DFT results

compound & symmetry & system & method & remark & density of states within about 0.4 eV of the Fermi energy [states/eV per atom] \\
\hline
Ru2NiAgAl6 & Amm2 & - & OFR2 & - & 0.207 \\
CaPtGe & No. 14 & Al atom occupying a Ge lattice site (Al_Ge), Al doping level: 12.5% & HSE & doubtful: the average over energy may be far from the value at the Fermi level itself, and can even change the other way & 0.208 \\
Y₄PtGa₁₂ & No. 229 & - & r2SCAN+SOC & - & 0.227 \\
MgLa₇ & No. 225 & neutral vacancy on the La sublattice (V_La) (next to 10 La and 2 Mg), periodic cell with 32 atoms & WC & - & 1.403 \\
Ca2Ni4ZnP3 & P-4m2 & - & HSE & - & 0.352 \\
ordered Hf₀.₈₇₅Ti₀.₁₂₅C & No. 12 & Sc atom occupying a Hf lattice site (Sc_Hf) (site 4 of 4), Sc doping level: 14.3% & HSE & - & 0.172 \\
Nb₆WCN₆ & No. 156 & Ta atom occupying a Nb lattice site (Ta_Nb) (site 2 of 6), Ta doping level: 5.56% & GGA-PBEsol & - & 0.165 \\
TiTa₂VSi₈ & No. 5 & neutral vacancy on the Si sublattice (v_Si) (next to 2 Si, 4 Ta and 2 Ti), periodic cell with 36 atoms & GGA-PBEsol & - & 0.424 \\